Computed values

compound; case; method; remark; result
SiO2/4H-SiC stack with (0001) and (000-1) interfaces (model 4); model's 78 C atoms bonded to four Si in the 4H-SiC in a stack; PBEsol on HSE06 geometries; "atoms' shifts narrowly missed their lab check; one small model of the interface"; "mean initial-state C 1s binding-energy shift (relative to the mean line inside the 4H-SiC) 0.00 eV; lowest initial-state C 1s binding-energy shift (relative to the mean line inside the 4H-SiC) -0.67 eV; highest initial-state C 1s binding-energy shift (relative to the mean line inside the 4H-SiC) 0.57 eV"
amorphous HfO2 film with Ti3AlC(001) top and bottom electrodes; model's 16 C atoms bonded to six Ti in the electrode in a stack; PBEsol on r²SCAN geometries; "atoms' shifts narrowly missed their lab check; one small model of the interface; the stack's own moments are left out"; "mean initial-state C 1s binding-energy shift (relative to the mean line inside the electrode) 0.00 eV; lowest initial-state C 1s binding-energy shift (relative to the mean line inside the electrode) -0.06 eV; highest initial-state C 1s binding-energy shift (relative to the mean line inside the electrode) 0.06 eV"
TaC(001)/monoclinic HfO2(001)/TaC(001); model's 39 C atoms bonded to six Ta in the electrode in a stack; PBEsol on r²SCAN geometries; "atoms' shifts narrowly missed their lab check; one small model of the interface"; "mean initial-state C 1s binding-energy shift (relative to the mean line inside the electrode) 0.01 eV; lowest initial-state C 1s binding-energy shift (relative to the mean line inside the electrode) -0.09 eV; highest initial-state C 1s binding-energy shift (relative to the mean line inside the electrode) 0.14 eV"